DFT results

- Rb2TeSe2 [Cmc21]: PBEsol volume per atom 33.2 A^3/atom
- SrCuO6I [P312], (11-20) surface, 10.3 Å film: HSE06 calculated band-gap energy 2.33 eV
- Hf2TiCN2 [P-3m1], Zr substituting for Hf, 1 in 8: r²SCAN substitutional energy 0.22 eV
- (10-10) hexagonal Sc3Ir2In3 surface [P-62m], 12.8 Å thin film: r²SCAN+D3(BJ)-ATM+SOC (remark: doubtful) density of states within about 0.2 eV of the Fermi energy 0.600 states/eV per atom
- K4AgCl5 [I4], (100) surface, 14.3 Å film: PET-OMAD-S (machine-learned potential) surface energy per unit area 0.16 J/m2
- monoclinic In7NP6 [Cm], silicon-on-indium substitution (Si_In) (site 3 of 7), on 1 of 21 sublattice sites: r²SCAN unit cell dimension a 7.062 Å, unit-cell parameter b 4.077 Å, unit-cell parameter c 23.46 Å, doped-site bond distance d_avg, averaged over the 4 nearest neighbours 2.291 Å, relative change in mean atomic volume -1.043 %
- (010) orthorhombic Pt4Pd3 surface [Immm], 9.8 Å thin film: HISS density of states within about 0.2 eV of the Fermi energy 0.931 states/eV per atom
- trigonal NbMoSe3Te [P-3m1]: HISS density of states within about 0.4 eV of the Fermi energy 0.328 states/eV per atom
- (11-20) rhombohedral Ti2V2CN3 surface [R-3m], 5.9 Å thin film: HSE06 (remark: doubtful: it includes the strain energy of another functional's geometry) surface energy per unit area 2.53 J/m2
- orthorhombic germanium disulfide [Fdd2], manganese-on-germanium substitution (Mn_Ge) (site 1 of 2), on 1 of 12 sublattice sites: PBEsol+DMFT max. long-lived d moment (PM state) 3.153 μB, largest equal-time local magnetic moment of any d shell 3.404 μB
- CuGe2As3 [Imm2], (100) surface, 4.0 Å film: r²SCAN average nearest-neighbor distance 2.357 Å, vertical distance between the film's topmost and bottommost nuclei 2.777 Å, separation of the closest pair of atoms 2.340 Å
- Ti4Ta3VN4 [I4mm]: PBEsol volume per atom 12.1 A^3/atom
- La3Ni7Cu2 [C2/m], (100) surface, 8.2 Å film: r²SCAN density of states within about 0.2 eV of the Fermi energy 0.627 states/eV per atom
- γ′-trinickel aluminide, gold-on-aluminum substitution (Au_Al), on 1 of 8 sublattice sites: MN15-L (remark: doubtful) total spin magnetic moment of the cell 8.599 μB
- V3O7 [Pmmn], Cl substituting for O (site 1 of 3), 1 in 28: HSE06+D3(BJ) (remark: doubtful: it includes the strain energy of another functional's geometry) substitutional energy 0.97 eV
- hexagonal ordered TaW0.5Mo0.5S4 [P-6m2], antimony-on-sulfur substitution (Sb_S) (site 2 of 4), 3.12% Sb doping: rev-vdW-DF2 density of states within about 0.4 eV of the Fermi energy 0.437 states/eV per atom